{"formula": "orthorhombic Fe2LaGeN", "sg": "Cmcm", "xc": "r²SCAN", "resistivity times mean free path along worst axis [×10⁻¹⁶ Ω m²]": 786}